Calculated properties

HSE06 gives the beryllium-carbon pair (Be<sub>B</sub>–C<sub>N</sub>) in hexagonal BN (at the measured lattice, charge +1, spin 1/2, about Cs symmetry, nucleus: Be with 3 N at 1.67 to 1.88 Å and 1 C at 1.75 Å, part of the defect, 1.67 Å from the atom with the most spin) a principal ⁹Be hyperfine value (smallest in size) of 3.42 MHz, a principal ⁹Be hyperfine value (middle in size) of 3.74 MHz and a principal ⁹Be hyperfine value (largest in size) of 4.95 MHz.

HSE06 predicts that the beryllium-beryllium pair (Be<sub>Al</sub>–Be<sub>Al</sub>) in AlN (charge -1, spin 1/2, about Cs symmetry, nucleus: Be with 3 N at 1.71 to 1.73 Å, part of the defect, 2.6 Å from the atom with the most spin) has a principal ⁹Be hyperfine value (smallest in size) of 0.19 MHz, a principal ⁹Be hyperfine value (middle in size) of 2.21 MHz and a principal ⁹Be hyperfine value (largest in size) of 2.21 MHz.